Relaxed structures from a DFT study of the etch step HCl(g) → Cl (on 1 Ga) + H (on 1 O) (HCl splitting its H-Cl bond, starting over Ga and O) on fluorinated β-Ga2O3(010), with 2.9 terminal F and 8.7 bridging F per nm²

They can include metastable forms, forms that only their symmetry keeps from distorting, and reference structures, such as a clean host or a free molecule. Many lattices were held, and may come from another functional. Learned potentials proposed many of the starting structures, and made any amorphous part.

A slab (1 Cl, 32 F, 48 Ga, 1 H and 56 O atoms), relaxed in r2SCAN+rVV10 with the first 48 atoms held:
138
Lattice="11.595 0 0 -2.9132 11.8541 0 0 0 25" pbc="T T F"
F 0.421 1.846 6.002
F 6.207 1.847 6.006
F 2.45 10.017 6.001
F 8.243 10.016 6
F 1.438 5.93 6.186
F 7.235 5.929 6.186
F 4.337 5.929 6.371
F 10.134 5.93 6.371
Ga 0.072 5.023 7.224
Ga 5.868 5.022 7.224
Ga 2.802 6.839 7.224
Ga 8.6 6.838 7.224
F 1.545 0.019 7.572
F 7.342 0.02 7.572
Ga 1.18 1.976 7.566
Ga 6.975 1.976 7.567
O 1.456 3.825 7.609
F 4.438 3.794 7.647
O 7.253 3.825 7.608
F 10.237 3.793 7.646
O 1.418 8.035 7.608
O 7.216 8.034 7.609
F -1.565 8.067 7.646
F 4.232 8.066 7.645
Ga 1.692 9.885 7.566
Ga 7.489 9.884 7.566
F 1.327 11.842 7.574
F 7.126 11.844 7.573
O 0.003 5.939 8.832
O 2.871 5.923 8.832
O 5.801 5.938 8.832
O 8.669 5.922 8.832
O 2.711 2.022 8.922
O 8.508 2.022 8.923
Ga 2.882 4.02 8.894
Ga 8.68 4.019 8.893
Ga -0.009 7.841 8.893
Ga 5.79 7.84 8.894
O 0.161 9.838 8.921
O 5.959 9.839 8.92
Ga 4.268 1.071 9.055
Ga 10.066 1.071 9.054
O 0.104 1.823 9.086
O 5.9 1.823 9.087
O 2.77 10.037 9.085
O 8.567 10.038 9.085
Ga -1.396 10.79 9.053
Ga 4.402 10.79 9.053
Ga -0.033 4.848 10.33
Ga 5.762 4.848 10.329
Ga 2.908 7.013 10.328
Ga 8.709 7.006 10.339
O 4.16 3.957 10.379
O 9.954 3.966 10.383
O -1.281 7.894 10.387
O 4.514 7.9 10.381
O 1.544 3.847 10.477
O 7.339 3.851 10.477
O 1.332 8.011 10.475
O 7.13 8.01 10.475
O 4.263 0.058 10.595
O 10.061 0.062 10.596
Ga 1.342 1.859 10.568
Ga 7.138 1.86 10.57
Ga 1.531 9.997 10.568
Ga 7.329 10.002 10.565
O -1.392 11.799 10.595
O 4.406 11.799 10.596
Ga 2.991 4.072 11.904
Ga 8.782 4.084 11.909
O 0.075 5.865 11.88
O 5.862 5.871 11.876
O 2.821 5.986 11.874
O 8.609 5.998 11.897
Ga -0.111 7.779 11.921
Ga 5.691 7.784 11.904
O 2.787 2.082 12.001
O 8.582 2.088 11.997
O 0.085 9.778 12.002
O 5.884 9.776 11.997
Ga 4.361 1.075 12.145
Ga 10.159 1.089 12.141
O 0.171 1.971 12.093
O 5.963 1.967 12.094
O 2.705 9.883 12.091
O 8.5 9.886 12.086
Ga -1.493 10.775 12.14
Ga 4.305 10.776 12.142
O 4.233 4.095 13.388
O 10.027 4.103 13.387
Ga 0.061 4.868 13.425
Ga 5.86 4.869 13.419
Ga 2.821 7.008 13.407
O -1.317 7.739 13.411
O 4.459 7.751 13.393
O 7.414 3.906 13.548
Ga 8.638 7.009 13.45
O 1.255 7.942 13.533
O 1.463 0.006 13.641
O 7.251 0.015 13.639
O 10.121 0.003 13.638
Ga 1.446 1.912 13.577
Ga 7.242 1.92 13.576
O 1.622 3.911 13.557
O 7.06 7.944 13.558
Ga 1.415 9.927 13.572
Ga 7.218 9.95 13.568
O 1.415 11.835 13.641
F -0.107 2.143 14.833
F 5.687 2.13 14.848
F 2.988 9.719 14.83
F 8.757 9.741 14.803
O 2.867 2.096 14.879
O 8.659 2.106 14.882
Ga 3.15 3.948 14.907
Ga 8.956 3.953 14.915
F 0.072 5.924 14.946
F 2.795 5.907 14.889
F 5.873 5.935 14.923
F 8.547 5.881 14.912
Ga 5.545 7.901 14.915
O 0.015 9.746 14.909
O 5.805 9.757 14.872
Ga -0.261 7.883 14.992
Ga -1.396 10.933 15.248
Ga 4.421 10.954 15.249
Ga 4.253 0.897 15.252
Ga 10.057 0.913 15.254
F 11.59 0.004 16.117
F 2.868 11.833 16.13
F 8.688 0.006 16.309
F -1.489 7.83 16.275
F -0.017 11.841 16.316
F 3.85 4.105 16.509
F 9.757 4.069 16.475
F 4.809 7.78 16.506
Cl 1.548 7.775 16.884
H 1.409 9.04 17.062

A slab (1 Cl, 32 F, 48 Ga, 1 H and 56 O atoms), relaxed in r2SCAN+rVV10 with the first 48 atoms held:
138
Lattice="11.595 0 0 -2.9132 11.8541 0 0 0 25" pbc="T T F"
F 0.421 1.846 6.002
F 6.207 1.847 6.006
F 2.45 10.017 6.001
F 8.243 10.016 6
F 1.438 5.93 6.186
F 7.235 5.929 6.186
F 4.337 5.929 6.371
F 10.134 5.93 6.371
Ga 0.072 5.023 7.224
Ga 5.868 5.022 7.224
Ga 2.802 6.839 7.224
Ga 8.6 6.838 7.224
F 1.545 0.019 7.572
F 7.342 0.02 7.572
Ga 1.18 1.976 7.566
Ga 6.975 1.976 7.567
O 1.456 3.825 7.609
F 4.438 3.794 7.647
O 7.253 3.825 7.608
F 10.237 3.793 7.646
O 1.418 8.035 7.608
O 7.216 8.034 7.609
F -1.565 8.067 7.646
F 4.232 8.066 7.645
Ga 1.692 9.885 7.566
Ga 7.489 9.884 7.566
F 1.327 11.842 7.574
F 7.126 11.844 7.573
O 0.003 5.939 8.832
O 2.871 5.923 8.832
O 5.801 5.938 8.832
O 8.669 5.922 8.832
O 2.711 2.022 8.922
O 8.508 2.022 8.923
Ga 2.882 4.02 8.894
Ga 8.68 4.019 8.893
Ga -0.009 7.841 8.893
Ga 5.79 7.84 8.894
O 0.161 9.838 8.921
O 5.959 9.839 8.92
Ga 4.268 1.071 9.055
Ga 10.066 1.071 9.054
O 0.104 1.823 9.086
O 5.9 1.823 9.087
O 2.77 10.037 9.085
O 8.567 10.038 9.085
Ga -1.396 10.79 9.053
Ga 4.402 10.79 9.053
Ga -0.037 4.846 10.325
Ga 5.756 4.851 10.327
Ga 2.91 7.011 10.334
O 4.159 3.954 10.376
O 9.945 3.973 10.386
Ga 8.719 7.001 10.358
O -1.268 7.894 10.41
O 4.517 7.9 10.382
O 1.543 3.845 10.473
O 7.335 3.856 10.476
O 1.332 8.013 10.477
O 7.135 8.009 10.478
O 4.253 0.044 10.587
O 10.068 0.059 10.596
Ga 1.346 1.857 10.562
Ga 7.138 1.862 10.565
Ga 1.529 9.988 10.553
Ga 7.334 9.996 10.565
O -1.392 11.794 10.597
O 4.417 11.803 10.587
Ga 2.993 4.071 11.902
Ga 8.76 4.1 11.91
O 0.077 5.85 11.88
O 5.87 5.874 11.872
O 2.829 5.986 11.88
O 8.632 6.026 11.939
Ga 5.694 7.78 11.906
O 2.788 2.066 11.993
O 8.57 2.08 11.985
Ga -0.094 7.765 11.962
O 0.087 9.784 12.043
O 5.891 9.776 11.995
Ga 4.353 1.048 12.143
Ga 10.151 1.098 12.135
O 5.949 1.943 12.078
O 0.169 1.969 12.081
O 2.73 9.892 12.053
O 8.5 9.883 12.095
Ga -1.498 10.773 12.139
Ga 4.324 10.79 12.133
O 10.015 4.044 13.365
O 4.24 4.078 13.373
Ga 0.05 4.804 13.388
Ga 5.859 4.873 13.415
Ga 2.83 7.003 13.424
O 4.471 7.75 13.399
O 1.633 3.894 13.53
O 7.402 3.894 13.514
Ga 8.683 7.044 13.515
O -1.247 7.731 13.491
O 1.281 7.962 13.505
Ga 1.472 9.898 13.516
O 1.459 0.01 13.641
O 7.233 0.014 13.637
O 10.111 0.017 13.64
Ga 1.447 1.92 13.557
Ga 7.225 1.92 13.554
O 7.083 7.958 13.587
Ga 7.197 9.962 13.565
O 1.385 11.803 13.65
F -0.115 2.129 14.813
F 5.676 2.13 14.819
F 2.962 9.735 14.814
F 8.738 9.811 14.812
O 2.855 2.093 14.876
O 8.614 2.106 14.882
Ga 3.169 3.947 14.904
Ga 8.952 3.942 14.905
F 0.005 5.766 14.948
F 8.5 5.822 14.897
F 2.795 5.873 14.883
F 5.86 5.929 14.917
Ga 5.561 7.903 14.924
O 5.784 9.77 14.861
O -0.032 9.773 15.021
Ga 4.249 0.917 15.243
Ga -0.27 7.697 15.181
Ga 10.008 0.936 15.253
Ga -1.512 11.043 15.285
Ga 4.398 10.957 15.252
H 0.499 9.779 15.852
F -1.819 7.779 16.078
F 2.818 11.845 16.121
F 11.517 0.055 16.176
F 2.823 0.003 16.319
F 8.648 0.012 16.312
F 3.964 4.037 16.465
F 9.771 4.005 16.46
F 4.848 7.787 16.519
Cl 1.263 7.85 16.742
